Relaxed structures from a DFT study of C on Si's site at the threading edge (a-type) dislocation in SiC (P63mc)

They can include metastable forms and reference structures, such as a clean host or a free molecule. Learned potentials proposed many of the starting structures, and made any amorphous part.

The defect in the dipole's cell (C241Si239), relaxed in r2SCAN:
480
Lattice="13.9724 -16.1839 0.0157 16.7774 16.1839 -0.0009 0 0 10.0766" pbc="T T T"
Si 3.009 -3.267 0.006
Si 8.91 -3.336 0.009
Si 11.862 -3.202 0.009
Si 9.958 -0.529 0.009
Si 12.976 -0.449 0.008
Si 16.037 -0.382 0.013
Si 4.04 2.111 0.009
Si 7.648 2.094 0.023
Si 10.853 2.237 0.005
Si 9.009 4.91 0.002
Si 21.178 5.197 0.012
Si 19.649 7.729 0.004
Si 16.806 13.047 0
Si 4.812 -0.769 0.074
Si 7.122 -0.806 0.113
C 19.017 -0.085 1.843
C 19.716 2.6 1.812
C 14.831 -13.964 1.899
C 10.416 -11.256 1.887
C 13.488 -11.274 1.897
C 16.622 -11.308 1.907
C 8.993 -8.601 1.882
C 12.036 -8.607 1.892
C 15.118 -8.582 1.901
C 18.234 -8.562 1.907
C 21.333 -8.545 1.909
C 7.485 -6.012 1.877
C 10.508 -5.969 1.887
C 13.537 -5.902 1.897
C 16.63 -5.83 1.902
C 22.9 -5.766 1.905
C 19.766 -5.728 1.912
C 5.962 -3.47 1.851
C 8.918 -3.375 1.884
C 3.025 -3.26 1.889
C 11.865 -3.228 1.897
C 14.904 -3.16 1.9
C 24.606 -3.082 1.905
C 18.049 -3.034 1.911
C 21.386 -2.959 1.888
C 7.319 -0.772 1.934
C 4.685 -0.675 1.927
C 10.051 -0.553 1.889
C 1.833 -0.492 1.875
C 12.993 -0.459 1.894
C 16.02 -0.386 1.906
C 26.507 -0.417 1.898
C 29.577 -0.445 1.898
C 23.398 -0.317 1.886
C 4.092 2.104 1.896
C 7.497 2.054 1.904
C 10.777 2.207 1.895
C 28.496 2.248 1.89
C 13.884 2.297 1.885
C 25.467 2.296 1.877
C 16.847 2.412 1.863
C 22.565 2.465 1.85
C 5.815 4.815 1.894
C 8.976 4.881 1.902
C 12.102 4.97 1.892
C 15.154 5.042 1.882
C 24.182 5.017 1.872
C 18.15 5.119 1.878
C 21.175 5.135 1.883
C 22.721 7.646 1.877
C 10.47 7.666 1.893
C 13.561 7.7 1.888
C 16.609 7.723 1.883
C 19.649 7.695 1.881
C 21.201 10.218 1.876
C 18.177 10.334 1.884
C 12.053 10.386 1.889
C 15.136 10.38 1.886
C 16.815 13.034 1.887
C 13.757 13.062 1.887
Si 13.194 -14.86 2.526
Si 11.909 -12.163 2.523
Si 15.009 -12.182 2.523
Si 10.495 -9.496 2.523
Si 13.565 -9.492 2.525
Si 16.67 -9.489 2.526
Si 19.788 -9.509 2.526
Si 9.001 -6.864 2.523
Si 5.948 -6.821 2.522
Si 12.035 -6.839 2.525
Si 15.104 -6.776 2.526
Si 18.22 -6.708 2.528
Si 21.329 -6.684 2.532
Si 7.46 -4.296 2.515
Si 4.452 -4.247 2.516
Si 10.433 -4.218 2.522
Si 13.427 -4.115 2.526
Si 16.532 -4.014 2.529
Si 26.133 -4.007 2.534
Si 19.735 -3.851 2.541
Si 22.968 -3.945 2.547
Si 5.989 -1.767 2.511
Si 8.745 -1.632 2.521
Si 3.194 -1.498 2.534
Si 11.591 -1.442 2.522
Si 14.594 -1.371 2.52
Si 24.881 -1.305 2.539
Si 27.985 -1.346 2.531
Si 17.749 -1.224 2.514
Si 5.687 0.993 2.475
Si 9.284 1.165 2.507
Si 2.357 1.259 2.506
Si 12.446 1.315 2.515
Si 15.482 1.392 2.513
Si 23.905 1.436 2.526
Si 26.903 1.353 2.525
Si 18.394 1.556 2.474
Si 4.201 3.919 2.502
Si 7.417 3.893 2.501
Si 10.593 4.013 2.511
Si 13.683 4.088 2.514
Si 25.636 4.064 2.518
Si 16.694 4.17 2.511
Si 22.645 4.213 2.522
Si 19.669 4.292 2.524
Si 8.929 6.718 2.517
Si 12.035 6.774 2.517
Si 15.099 6.814 2.518
Si 18.125 6.85 2.522
Si 21.179 6.848 2.525
Si 24.227 6.755 2.52
Si 19.665 9.419 2.522
Si 10.481 9.487 2.518
Si 13.585 9.486 2.518
Si 16.638 9.476 2.521
Si 18.268 12.084 2.522
Si 15.253 12.151 2.519
Si 17.055 14.808 2.516
Si 21.867 -1.266 2.64
Si 21.074 1.769 2.629
C 5.965 -1.857 4.328
C 13.244 -14.865 4.425
C 11.933 -12.171 4.419
C 15.029 -12.185 4.423
C 10.505 -9.504 4.414
C 13.575 -9.497 4.422
C 16.676 -9.491 4.429
C 19.791 -9.523 4.435
C 9.005 -6.876 4.406
C 5.944 -6.832 4.403
C 12.037 -6.849 4.417
C 15.104 -6.78 4.427
C 18.223 -6.713 4.435
C 21.33 -6.697 4.439
C 4.446 -4.276 4.388
C 7.461 -4.327 4.392
C 10.43 -4.243 4.406
C 13.41 -4.127 4.422
C 16.523 -4.014 4.435
C 26.156 -4.016 4.434
C 19.748 -3.84 4.445
C 8.771 -1.707 4.402
C 3.236 -1.52 4.409
C 11.552 -1.468 4.418
C 14.549 -1.393 4.417
C 28.042 -1.356 4.426
C 21.94 -1.294 4.386
C 24.948 -1.306 4.428
C 17.71 -1.248 4.435
C 5.64 1.064 4.417
C 9.263 1.169 4.424
C 2.396 1.262 4.417
C 12.393 1.305 4.42
C 26.956 1.343 4.418
C 15.422 1.382 4.415
C 23.955 1.413 4.404
C 18.315 1.594 4.386
C 21.101 1.622 4.385
C 4.206 3.927 4.412
C 7.409 3.865 4.416
C 10.58 4.002 4.416
C 13.664 4.073 4.415
C 25.653 4.053 4.412
C 16.674 4.165 4.407
C 22.659 4.198 4.398
C 19.658 4.263 4.417
C 8.923 6.703 4.42
C 12.034 6.76 4.417
C 15.095 6.805 4.412
C 18.122 6.837 4.406
C 21.175 6.835 4.401
C 24.232 6.751 4.406
C 19.663 9.406 4.4
C 10.491 9.467 4.422
C 13.594 9.477 4.415
C 16.646 9.468 4.408
C 15.279 12.141 4.411
C 18.286 12.073 4.402
C 17.107 14.793 4.412
C 22.983 -3.983 4.454
Si 14.862 -13.97 5.047
Si 10.431 -11.266 5.042
Si 13.503 -11.281 5.043
Si 16.629 -11.312 5.04
Si 8.996 -8.609 5.042
Si 12.04 -8.615 5.043
Si 15.121 -8.587 5.044
Si 18.236 -8.571 5.046
Si 21.332 -8.556 5.048
Si 7.481 -6.032 5.042
Si 10.503 -5.984 5.044
Si 13.53 -5.911 5.045
Si 16.626 -5.834 5.047
Si 19.77 -5.737 5.046
Si 5.958 -3.518 5.045
Si 8.907 -3.428 5.05
Si 3.049 -3.276 5.035
Si 11.838 -3.244 5.044
Si 14.877 -3.169 5.047
Si 24.635 -3.084 5.049
Si 4.797 -0.694 5.002
Si 12.927 -0.47 5.048
Si 15.934 -0.37 5.045
Si 26.57 -0.426 5.044
Si 23.444 -0.347 5.021
Si 7.492 2.013 5.04
Si 4.095 2.116 5.024
Si 10.753 2.203 5.039
Si 28.533 2.238 5.045
Si 13.845 2.285 5.043
Si 25.497 2.28 5.042
Si 16.804 2.416 5.047
Si 22.572 2.438 5.024
Si 5.815 4.803 5.031
Si 8.968 4.86 5.028
Si 12.093 4.958 5.035
Si 15.143 5.034 5.038
Si 24.188 5.011 5.039
Si 18.148 5.101 5.042
Si 21.174 5.109 5.03
Si 22.717 7.633 5.04
Si 10.473 7.651 5.035
Si 13.563 7.692 5.037
Si 16.612 7.713 5.039
Si 19.649 7.684 5.04
Si 21.199 10.203 5.04
Si 18.187 10.326 5.037
Si 12.067 10.378 5.037
Si 15.15 10.372 5.037
Si 16.847 13.025 5.037
Si 13.792 13.057 5.035
Si 22.915 -5.787 5.054
Si 18.045 -3.038 5.053
Si 21.44 -2.947 5.058
Si 7.285 -1.032 5.1
Si 9.978 -0.568 5.064
Si 1.908 -0.501 5.056
Si 29.64 -0.453 5.052
Si 18.841 0.008 5.136
Si 19.737 2.527 5.069
C 14.85 -13.966 6.941
C 10.425 -11.252 6.928
C 13.495 -11.27 6.933
C 16.621 -11.305 6.936
C 8.998 -8.586 6.923
C 12.038 -8.597 6.931
C 15.119 -8.577 6.937
C 18.235 -8.572 6.944
C 21.333 -8.551 6.948
C 7.485 -6.002 6.917
C 10.499 -5.95 6.926
C 13.531 -5.892 6.935
C 16.632 -5.822 6.944
C 19.759 -5.737 6.946
C 5.957 -3.498 6.907
C 8.878 -3.354 6.915
C 3.041 -3.275 6.905
C 11.829 -3.219 6.928
C 14.886 -3.153 6.937
C 24.587 -3.058 6.947
C 18.051 -3.003 6.947
C 5.135 -0.781 6.876
C 6.78 -0.808 6.888
C 9.823 -0.553 6.941
C 2.024 -0.506 6.939
C 12.901 -0.466 6.933
C 15.972 -0.399 6.923
C 26.539 -0.418 6.935
C 29.652 -0.45 6.941
C 23.404 -0.316 6.908
C 4.097 2.116 6.927
C 7.585 2.087 6.938
C 10.8 2.225 6.935
C 28.518 2.245 6.934
C 13.884 2.294 6.933
C 25.485 2.295 6.927
C 16.866 2.379 6.927
C 22.583 2.521 6.887
C 5.826 4.796 6.932
C 8.994 4.897 6.924
C 12.112 4.982 6.927
C 15.166 5.037 6.925
C 24.186 5.039 6.918
C 18.176 5.091 6.918
C 21.165 5.162 6.898
C 10.471 7.677 6.931
C 13.567 7.706 6.927
C 16.619 7.719 6.922
C 19.645 7.71 6.915
C 22.717 7.664 6.915
C 21.196 10.225 6.913
C 18.181 10.341 6.917
C 12.051 10.398 6.931
C 15.145 10.385 6.925
C 16.842 13.037 6.92
C 13.769 13.069 6.925
C 22.884 -5.747 6.955
C 21.328 -2.887 6.963
C 19.181 -0.104 6.979
C 19.778 2.424 6.979
Si 4.582 -2.49 7.546
Si 22.109 0.864 7.519
Si 16.509 -13.109 7.569
Si 13.338 -13.05 7.566
Si 11.979 -10.371 7.563
Si 15.076 -10.385 7.564
Si 18.224 -10.429 7.567
Si 8.948 -10.324 7.562
Si 7.484 -7.718 7.562
Si 10.518 -7.708 7.564
Si 13.567 -7.686 7.564
Si 16.668 -7.656 7.566
Si 19.777 -7.609 7.567
Si 5.958 -5.182 7.564
Si 8.965 -5.1 7.568
Si 11.974 -5.005 7.564
Si 15.035 -4.954 7.565
Si 18.159 -4.852 7.567
Si 24.484 -4.863 7.568
Si 21.319 -4.779 7.57
Si 7.348 -2.549 7.57
Si 10.257 -2.334 7.565
Si 13.274 -2.256 7.563
Si 16.361 -2.181 7.564
Si 26.236 -2.193 7.565
Si 23.049 -2.083 7.561
Si 19.586 -2.003 7.564
Si 3.751 0.342 7.566
Si 8.097 0.336 7.587
Si 0.543 0.446 7.559
Si 11.25 0.45 7.57
Si 14.324 0.519 7.569
Si 25.072 0.538 7.559
Si 28.171 0.478 7.568
Si 17.346 0.638 7.573
C 20.143 0.976 7.563
Si 5.834 2.926 7.57
Si 9.126 3.089 7.559
Si 12.282 3.191 7.561
Si 27.045 3.166 7.563
Si 15.321 3.266 7.564
Si 24.089 3.302 7.553
Si 18.275 3.352 7.568
Si 21.178 3.471 7.553
Si 7.387 5.772 7.554
Si 10.521 5.858 7.555
Si 13.614 5.92 7.557
Si 22.702 5.948 7.56
Si 16.65 5.964 7.56
Si 19.656 5.995 7.561
Si 21.186 8.512 7.56
Si 8.906 8.59 7.557
Si 12.019 8.598 7.556
Si 15.099 8.612 7.557
Si 18.142 8.597 7.558
Si 19.728 11.163 7.557
Si 13.63 11.288 7.555
Si 16.701 11.267 7.556
Si 18.419 13.904 7.555
Si 15.37 13.961 7.553
C 20.342 0.925 9.224
C 8.938 -10.315 9.444
C 7.488 -7.698 9.442
C 5.962 -5.15 9.435
C 8.982 -5.081 9.449
C 4.525 -2.475 9.43
C 7.406 -2.506 9.434
C 3.563 0.369 9.435
C 8.295 0.373 9.443
C 17.442 0.621 9.441
C 21.964 0.849 9.391
C 27.011 3.179 9.45
C 15.358 3.28 9.444
C 24.067 3.315 9.427
C 18.275 3.409 9.425
C 21.19 3.54 9.414
C 16.651 5.987 9.444
C 19.658 6.018 9.439
C 22.709 5.976 9.437
C 21.192 8.527 9.441
C 15.093 8.624 9.449
C 18.136 8.607 9.445
C 19.714 11.17 9.446
C 16.684 11.277 9.45
C 18.371 13.916 9.447
C 15.325 13.968 9.449
C 14.421 -15.726 9.46
C 16.48 -13.1 9.472
C 13.302 -13.039 9.461
C 11.965 -10.362 9.456
C 15.064 -10.378 9.466
C 18.223 -10.43 9.474
C 10.518 -7.699 9.451
C 13.567 -7.677 9.461
C 16.667 -7.655 9.469
C 19.776 -7.601 9.474
C 22.877 -7.589 9.475
C 11.987 -4.989 9.459
C 15.048 -4.946 9.464
C 18.159 -4.859 9.471
C 24.472 -4.86 9.47
C 21.315 -4.78 9.475
C 10.306 -2.31 9.454
C 13.32 -2.24 9.46
C 16.4 -2.175 9.467
C 26.196 -2.189 9.467
C 23.012 -2.093 9.468
C 19.596 -2.042 9.483
C 11.356 0.471 9.452
C 14.403 0.531 9.459
C 24.984 0.542 9.458
C 28.1 0.485 9.461
C 5.837 2.885 9.467
C 9.158 3.105 9.467
C 12.321 3.207 9.458
C 7.387 5.773 9.461
C 10.531 5.869 9.459
C 13.625 5.931 9.451
C 12.017 8.605 9.454
C 13.612 11.296 9.451
Si 19.794 2.582 10.018
Si 14.8 -13.962 10.085
Si 13.473 -11.264 10.083
Si 16.604 -11.301 10.086
Si 10.405 -11.243 10.079
Si 8.991 -8.577 10.08
Si 12.031 -8.591 10.082
Si 15.112 -8.574 10.083
Si 18.233 -8.569 10.085
Si 21.333 -8.544 10.088
Si 7.485 -5.978 10.081
Si 10.506 -5.943 10.082
Si 13.537 -5.884 10.082
Si 16.633 -5.825 10.082
Si 19.759 -5.74 10.088
Si 22.883 -5.742 10.084
Si 5.957 -3.433 10.065
Si 14.913 -3.142 10.083
Si 24.564 -3.053 10.084
Si 18.059 -3.032 10.084
Si 21.321 -2.916 10.071
Si 1.897 -0.495 10.068
Si 26.467 -0.408 10.084
Si 29.577 -0.441 10.087
Si 23.283 -0.298 10.075
Si 19.156 -0.226 10.076
Si 13.936 2.308 10.077
Si 25.434 2.306 10.074
Si 28.469 2.252 10.081
Si 16.923 2.389 10.067
Si 22.533 2.517 10.053
Si 5.826 4.795 10.071
Si 12.129 4.994 10.076
Si 24.172 5.044 10.072
Si 15.182 5.05 10.074
Si 18.177 5.131 10.077
Si 10.476 7.686 10.074
Si 13.568 7.715 10.074
Si 16.616 7.736 10.077
Si 22.724 7.682 10.079
Si 21.201 10.247 10.079
Si 18.171 10.348 10.079
Si 12.043 10.406 10.072
Si 15.132 10.396 10.075
Si 13.737 13.079 10.073

The defect in the perfect supercell (C241Si239), relaxed in r2SCAN:
480
Lattice="15.3883 -15.992 0 15.3883 15.992 0 0 0 10.0766" pbc="T T T"
Si 13.85 -13.327 0
Si 16.927 -8.002 -0.001
Si 15.389 -5.334 -0.001
Si 24.623 -5.329 -0.001
Si 7.69 -2.663 -0.001
Si 10.77 -2.666 -0.001
Si 26.165 -2.663 -0.001
Si 4.616 2.665 0
Si 16.927 13.328 0
C 16.927 -13.347 1.849
C 0.018 0.011 1.849
C 3.06 0.011 1.849
C 13.85 -13.327 1.886
C 12.311 -10.662 1.887
C 15.392 -10.67 1.889
C 18.463 -10.67 1.889
C 7.693 -7.993 1.888
C 10.772 -7.996 1.888
C 13.852 -8.001 1.888
C 16.927 -8.002 1.889
C 20.003 -8.001 1.888
C 6.152 -5.325 1.888
C 9.231 -5.329 1.888
C 12.311 -5.333 1.888
C 15.389 -5.334 1.888
C 18.466 -5.334 1.888
C 21.544 -5.333 1.888
C 24.623 -5.329 1.888
C 4.611 -2.657 1.89
C 7.69 -2.662 1.889
C 10.77 -2.666 1.888
C 13.849 -2.667 1.888
C 16.927 -2.668 1.888
C 20.006 -2.667 1.888
C 23.085 -2.666 1.888
C 26.165 -2.663 1.889
C 6.146 0.002 1.889
C 9.228 0 1.888
C 12.308 -0.001 1.888
C 15.388 -0.001 1.888
C 18.467 -0.001 1.888
C 21.546 -0.001 1.888
C 24.627 0 1.888
C 27.708 0.002 1.89
C 4.616 2.665 1.886
C 7.693 2.666 1.887
C 10.771 2.665 1.887
C 13.849 2.665 1.887
C 16.927 2.665 1.887
C 20.006 2.665 1.887
C 23.084 2.665 1.887
C 26.162 2.666 1.887
C 6.155 5.329 1.887
C 9.233 5.331 1.887
C 12.311 5.331 1.887
C 15.389 5.331 1.887
C 18.466 5.331 1.887
C 21.544 5.331 1.887
C 24.621 5.332 1.887
C 7.695 7.996 1.888
C 10.773 7.998 1.888
C 13.85 7.998 1.887
C 16.927 7.997 1.887
C 20.004 7.998 1.887
C 12.314 10.667 1.888
C 15.389 10.664 1.887
C 18.465 10.664 1.887
C 13.856 13.335 1.89
C 16.927 13.328 1.886
Si 15.393 -14.217 2.503
Si 13.849 -11.552 2.518
Si 16.927 -11.573 2.513
Si 9.232 -8.883 2.518
Si 12.31 -8.886 2.518
Si 15.39 -8.893 2.52
Si 18.465 -8.893 2.52
Si 21.544 -8.886 2.518
Si 7.691 -6.215 2.519
Si 10.77 -6.219 2.519
Si 13.85 -6.223 2.519
Si 16.927 -6.224 2.519
Si 20.005 -6.224 2.519
Si 23.084 -6.219 2.519
Si 9.229 -3.552 2.519
Si 12.309 -3.555 2.519
Si 15.388 -3.557 2.519
Si 18.467 -3.557 2.519
Si 21.545 -3.555 2.519
Si 24.625 -3.552 2.519
Si 6.149 -3.547 2.52
Si 1.539 -0.882 2.503
Si 4.596 -0.876 2.513
Si 7.686 -0.886 2.52
Si 10.768 -0.888 2.519
Si 13.848 -0.89 2.518
Si 16.927 -0.89 2.518
Si 20.007 -0.89 2.518
Si 23.087 -0.889 2.519
Si 26.168 -0.886 2.52
Si 29.258 -0.876 2.513
Si 3.073 1.775 2.503
Si 6.153 1.779 2.518
Si 9.231 1.777 2.518
Si 12.31 1.776 2.518
Si 15.388 1.776 2.518
Si 18.467 1.776 2.518
Si 21.545 1.776 2.518
Si 24.623 1.777 2.518
Si 27.701 1.779 2.518
Si 4.617 4.44 2.518
Si 7.694 4.443 2.518
Si 10.772 4.443 2.518
Si 13.85 4.442 2.518
Si 16.927 4.442 2.518
Si 20.005 4.442 2.518
Si 23.083 4.443 2.518
Si 26.16 4.443 2.518
Si 9.234 7.109 2.518
Si 12.312 7.109 2.518
Si 15.389 7.108 2.518
Si 18.466 7.108 2.518
Si 21.543 7.109 2.518
Si 10.775 9.776 2.519
Si 13.851 9.775 2.518
Si 16.927 9.774 2.518
Si 20.003 9.775 2.518
Si 12.316 12.445 2.52
Si 15.391 12.441 2.518
Si 18.464 12.441 2.518
C 15.39 -14.215 4.399
C 13.849 -11.552 4.412
C 16.927 -11.583 4.427
C 9.231 -8.883 4.413
C 12.31 -8.886 4.413
C 15.391 -8.897 4.415
C 18.464 -8.897 4.415
C 21.545 -8.886 4.413
C 7.689 -6.214 4.414
C 10.769 -6.219 4.414
C 13.85 -6.225 4.414
C 16.927 -6.226 4.415
C 20.005 -6.225 4.414
C 23.085 -6.219 4.414
C 9.227 -3.551 4.414
C 12.308 -3.555 4.414
C 15.388 -3.557 4.414
C 18.467 -3.557 4.414
C 21.546 -3.556 4.414
C 24.628 -3.551 4.414
C 6.145 -3.544 4.415
C 1.539 -0.886 4.399
C 4.587 -0.871 4.427
C 7.682 -0.884 4.415
C 10.766 -0.888 4.414
C 13.847 -0.89 4.414
C 16.927 -0.89 4.413
C 20.007 -0.89 4.414
C 23.089 -0.888 4.414
C 26.173 -0.884 4.415
C 29.267 -0.871 4.427
C 3.076 1.776 4.399
C 6.153 1.779 4.411
C 9.231 1.778 4.413
C 12.309 1.776 4.413
C 15.388 1.776 4.413
C 18.467 1.776 4.413
C 21.545 1.776 4.413
C 24.624 1.777 4.413
C 27.701 1.779 4.412
C 4.618 4.44 4.412
C 7.695 4.443 4.413
C 10.772 4.442 4.413
C 13.85 4.442 4.413
C 16.927 4.442 4.413
C 20.005 4.442 4.413
C 23.083 4.443 4.413
C 26.16 4.443 4.413
C 9.235 7.109 4.413
C 12.312 7.109 4.413
C 15.389 7.108 4.413
C 18.466 7.108 4.413
C 21.543 7.109 4.413
C 10.777 9.777 4.414
C 13.852 9.775 4.413
C 16.927 9.774 4.413
C 20.003 9.776 4.413
C 12.321 12.447 4.415
C 15.391 12.44 4.412
C 18.463 12.441 4.412
Si 13.853 -13.328 5.031
Si 12.311 -10.663 5.036
Si 15.393 -10.678 5.038
Si 18.462 -10.678 5.038
Si 7.692 -7.992 5.037
Si 10.771 -7.996 5.037
Si 13.852 -8.004 5.037
Si 16.928 -8.005 5.038
Si 20.003 -8.004 5.037
Si 6.15 -5.323 5.037
Si 9.23 -5.328 5.037
Si 12.31 -5.334 5.037
Si 15.389 -5.335 5.037
Si 18.466 -5.336 5.037
Si 21.544 -5.334 5.037
Si 24.625 -5.329 5.037
Si 4.604 -2.652 5.038
Si 7.686 -2.661 5.038
Si 10.768 -2.665 5.037
Si 13.848 -2.667 5.037
Si 16.928 -2.668 5.037
Si 20.007 -2.668 5.037
Si 23.087 -2.666 5.037
Si 26.168 -2.661 5.038
Si 6.138 0.006 5.038
Si 9.225 0.001 5.037
Si 12.307 -0.001 5.037
Si 15.388 -0.002 5.037
Si 18.467 -0.002 5.037
Si 21.548 -0.001 5.037
Si 24.63 0.001 5.037
Si 27.716 0.005 5.038
Si 4.614 2.664 5.031
Si 7.692 2.666 5.036
Si 10.77 2.665 5.037
Si 13.849 2.665 5.037
Si 16.927 2.665 5.037
Si 20.006 2.665 5.037
Si 23.084 2.665 5.037
Si 26.163 2.666 5.036
Si 6.155 5.329 5.036
Si 9.234 5.332 5.037
Si 12.311 5.331 5.037
Si 15.389 5.331 5.037
Si 18.466 5.331 5.037
Si 21.544 5.331 5.037
Si 24.621 5.332 5.037
Si 7.695 7.996 5.037
Si 10.774 7.999 5.037
Si 13.851 7.998 5.037
Si 16.927 7.997 5.037
Si 20.004 7.998 5.037
Si 12.316 10.668 5.037
Si 15.39 10.664 5.036
Si 18.465 10.664 5.036
Si 13.862 13.339 5.038
Si 16.927 13.331 5.032
Si 16.927 -13.37 5.063
Si 0.038 0.023 5.063
Si 3.04 0.023 5.063
C 13.849 -13.326 6.919
C 12.313 -10.665 6.925
C 15.405 -10.702 6.926
C 18.449 -10.702 6.926
C 7.691 -7.991 6.926
C 10.772 -7.997 6.926
C 13.856 -8.011 6.926
C 16.927 -8.01 6.927
C 19.999 -8.011 6.926
C 6.146 -5.316 6.926
C 9.229 -5.328 6.926
C 12.311 -5.336 6.926
C 15.389 -5.337 6.926
C 18.466 -5.337 6.926
C 21.543 -5.336 6.926
C 24.625 -5.328 6.926
C 7.683 -2.659 6.927
C 10.767 -2.666 6.926
C 13.848 -2.668 6.926
C 16.928 -2.668 6.926
C 20.007 -2.668 6.926
C 23.087 -2.666 6.926
C 26.172 -2.659 6.927
C 4.59 -2.63 6.926
C 6.112 0.006 6.926
C 9.217 0.001 6.926
C 12.305 -0.001 6.926
C 15.387 -0.001 6.926
C 18.468 -0.001 6.926
C 21.55 -0.001 6.926
C 24.638 0.001 6.926
C 27.742 0.006 6.926
C 4.617 2.665 6.919
C 7.69 2.665 6.925
C 10.769 2.665 6.925
C 13.848 2.665 6.926
C 16.927 2.665 6.926
C 20.006 2.665 6.926
C 23.085 2.665 6.926
C 26.165 2.665 6.925
C 6.153 5.327 6.925
C 9.232 5.331 6.926
C 12.31 5.332 6.926
C 15.388 5.332 6.926
C 18.466 5.332 6.926
C 21.544 5.332 6.926
C 24.622 5.332 6.926
C 7.695 7.995 6.926
C 10.775 8.001 6.926
C 13.851 7.999 6.925
C 16.927 7.999 6.925
C 20.004 7.999 6.925
C 12.32 10.675 6.926
C 15.39 10.667 6.925
C 18.464 10.667 6.925
C 16.927 13.328 6.919
C 13.876 13.362 6.926
C 16.927 -13.524 6.987
C 0.172 0.1 6.987
C 2.906 0.099 6.987
C 1.538 0.889 7.543
Si 15.402 -12.495 7.562
Si 18.453 -12.495 7.562
Si 12.314 -12.44 7.556
Si 10.774 -9.774 7.557
Si 13.86 -9.794 7.557
Si 16.927 -9.792 7.557
Si 19.995 -9.794 7.557
Si 9.232 -7.106 7.557
Si 12.314 -7.115 7.557
Si 15.391 -7.116 7.557
Si 18.464 -7.116 7.558
Si 21.541 -7.115 7.557
Si 4.604 -4.422 7.557
Si 7.689 -4.436 7.557
Si 10.771 -4.444 7.557
Si 13.85 -4.446 7.557
Si 16.927 -4.447 7.557
Si 20.005 -4.446 7.557
Si 23.084 -4.444 7.557
Si 26.166 -4.436 7.558
Si 6.14 -1.767 7.557
Si 9.226 -1.776 7.557
Si 12.308 -1.778 7.557
Si 15.388 -1.779 7.557
Si 18.467 -1.779 7.557
Si 21.547 -1.778 7.557
Si 24.629 -1.776 7.557
Si 27.715 -1.767 7.557
Si 3.036 -1.736 7.561
Si 4.561 0.905 7.561
Si 7.672 0.89 7.557
Si 10.763 0.888 7.557
Si 13.847 0.888 7.557
Si 16.927 0.887 7.557
Si 20.008 0.888 7.557
Si 23.092 0.888 7.557
Si 26.183 0.89 7.557
Si 29.293 0.906 7.562
Si 6.152 3.552 7.556
Si 9.231 3.553 7.556
Si 12.309 3.554 7.556
Si 15.388 3.554 7.556
Si 18.467 3.554 7.556
Si 21.545 3.554 7.556
Si 24.624 3.553 7.556
Si 7.693 6.218 7.557
Si 10.772 6.222 7.556
Si 13.849 6.221 7.556
Si 16.927 6.221 7.556
Si 20.005 6.221 7.556
Si 23.082 6.222 7.556
Si 9.234 8.886 7.557
Si 12.315 8.893 7.557
Si 15.389 8.889 7.556
Si 18.466 8.889 7.556
Si 21.54 8.893 7.557
Si 13.862 11.57 7.557
Si 16.927 11.555 7.556
Si 15.431 14.256 7.562
C 1.538 0.889 9.245
C 15.384 -12.442 9.449
C 18.47 -12.442 9.449
C 3.073 -1.777 9.449
C 4.615 0.894 9.449
C 29.239 0.894 9.449
C 6.154 3.553 9.45
C 15.394 14.215 9.449
C 12.312 -12.439 9.45
C 10.773 -9.773 9.451
C 13.853 -9.779 9.452
C 16.927 -9.78 9.452
C 20.001 -9.779 9.452
C 9.233 -7.106 9.452
C 12.313 -7.111 9.452
C 15.389 -7.112 9.452
C 18.465 -7.112 9.452
C 21.542 -7.111 9.452
C 4.614 -4.435 9.452
C 7.692 -4.439 9.452
C 10.772 -4.443 9.452
C 13.85 -4.445 9.452
C 16.927 -4.445 9.452
C 20.005 -4.445 9.452
C 23.083 -4.443 9.452
C 26.162 -4.439 9.452
C 6.151 -1.773 9.452
C 9.23 -1.777 9.452
C 12.309 -1.778 9.452
C 15.388 -1.779 9.452
C 18.467 -1.779 9.452
C 21.545 -1.778 9.452
C 24.625 -1.777 9.452
C 27.704 -1.773 9.452
C 7.688 0.888 9.452
C 10.768 0.888 9.451
C 13.848 0.888 9.451
C 16.927 0.888 9.451
C 20.007 0.888 9.451
C 23.086 0.888 9.452
C 26.167 0.888 9.452
C 9.232 3.554 9.451
C 12.31 3.554 9.451
C 15.388 3.554 9.451
C 18.466 3.554 9.451
C 21.545 3.554 9.451
C 24.623 3.554 9.451
C 7.693 6.218 9.451
C 10.772 6.221 9.451
C 13.85 6.221 9.451
C 16.927 6.221 9.451
C 20.005 6.221 9.451
C 23.083 6.221 9.451
C 9.233 8.885 9.452
C 12.312 8.889 9.451
C 15.389 8.887 9.451
C 18.466 8.888 9.451
C 21.543 8.889 9.451
C 13.853 11.557 9.452
C 16.927 11.553 9.45
Si 16.927 -13.346 10.018
Si 0.017 0.01 10.019
Si 3.061 0.011 10.018
Si 12.312 -10.663 10.075
Si 15.39 -10.669 10.075
Si 18.464 -10.669 10.075
Si 7.693 -7.993 10.075
Si 10.772 -7.996 10.075
Si 13.851 -8.001 10.075
Si 20.003 -8.001 10.075
Si 6.153 -5.326 10.075
Si 9.232 -5.329 10.075
Si 12.311 -5.333 10.075
Si 18.466 -5.334 10.075
Si 21.544 -5.333 10.075
Si 4.611 -2.659 10.075
Si 13.849 -2.667 10.075
Si 16.927 -2.668 10.075
Si 20.006 -2.667 10.075
Si 23.085 -2.666 10.075
Si 6.148 0.002 10.075
Si 9.228 0 10.075
Si 12.308 -0.001 10.075
Si 15.388 -0.001 10.075
Si 18.467 -0.001 10.075
Si 21.546 -0.001 10.075
Si 24.626 0 10.075
Si 27.706 0.002 10.075
Si 7.692 2.665 10.074
Si 10.77 2.665 10.075
Si 13.849 2.665 10.075
Si 16.927 2.665 10.075
Si 20.006 2.665 10.075
Si 23.084 2.665 10.075
Si 26.162 2.665 10.075
Si 6.154 5.329 10.075
Si 9.233 5.331 10.075
Si 12.311 5.332 10.075
Si 15.388 5.331 10.075
Si 18.466 5.331 10.075
Si 21.544 5.332 10.075
Si 24.622 5.331 10.075
Si 7.694 7.995 10.075
Si 10.773 7.998 10.075
Si 13.85 7.998 10.075
Si 16.927 7.998 10.075
Si 20.005 7.998 10.075
Si 12.314 10.666 10.075
Si 15.389 10.665 10.075
Si 18.465 10.665 10.075
Si 13.855 13.333 10.075
